rev-vdW-DF2 predicts that Ni(CH3N(CH3)CH2C(CH3)O)* → Ni* + CH3N(CH3)CH2C(CH3)O* on Ni(111) (remark: close to its periodic image, so may depend on the cell's size) has a Ni-O distance in the transition state (breaking bond) of 2.56 Å, a magnitude of the transition state's imaginary frequency (rigid slab) of 24 cm-1, a net Bader charge on the adsorbate in the transition state of -0.45 e and a zero-point correction to the forward barrier of -0.01 eV. rev-vdW-DF2 predicts that the reaction Ni(CH3N(CH3)CHCH(CH3)O)(dmap)* → Ni(dmap)* + CH3N(CH3)CHCH(CH3)O* on Ni/Si-terminated NiSi(111) (dmap: 1-dimethylamino-2-propoxide) (remark: the saddle has no imaginary mode on a rigid slab; the barrier may be too low, as DFT didn't follow the whole path) has a Ni-O distance in the transition state (breaking bond) of 2.97 Å, a net Bader charge on the adsorbate in the transition state of -2.29 e and a zero-point correction to the forward barrier of -0.02 eV. rev-vdW-DF2 predicts that the reaction Ni(dmap)2* → Ni(dmap)* + dmap* on Ni-terminated δ-Ni2Si(100) (axes b < a < c) (dmap: 1-dimethylamino-2-propoxide) (remark: DFT didn't follow the whole path) has a Ni-O distance in the transition state (breaking bond) of 3.12 Å, a magnitude of the transition state's imaginary frequency (rigid slab) of 34 cm-1, a net Bader charge on the adsorbate in the transition state of -0.69 e and a zero-point correction to the forward barrier of -0.07 eV.